First-principles data

PtAu2Sn3 (R-3c) was studied in r²SCAN, where its shear modulus of elasticity equals 29.9 GPa, its tensile modulus equals 81.8 GPa, its negative ratio of transverse to axial strain equals 0.37, its calculated density equals 12 g/cm^3, its bulk modulus B equals 103 GPa and its universal elastic anisotropy index equals 0.63.